r2SCAN+SOC predicts that the (001) surface of cuprostibite (dicopper antimonide) (d$_{slab}$ = 18.4 Å) (remark: doubtful: it includes the strain energy of another functional's geometry) has a surface formation energy of 0.55 J m-2. rev-vdW-DF2 predicts that a neutral S vacancy (next to 3 Mo) in SnMoS4 (P-6m2) (under +2.4% of biaxial strain in the (0001) plane, 24-atom cell) has an average nearest-neighbor outward relaxation at the defect site of 0.116 Å and a largest atomic shift in the host crystal of 0.310 Å. PBE+D3 predicts that a sheet of 4H-gallium selenide (1-layer) (remark: doubtful: it includes the strain energy of another functional's geometry) has a formation energy of -0.57 eV/atom. PBEsol predicts that a (001) film of PdAu (approx. thickness: 12 Å, orientation: {111} (parent cubic basis), substitution: Pt for outermost Pd) has an avg. NN distance r$_{NN}$ of 2.783 Å, a thickness t measured between outermost atomic centres of 9.350 Å and a substituent–host NN distance in the slab of 2.767 Å.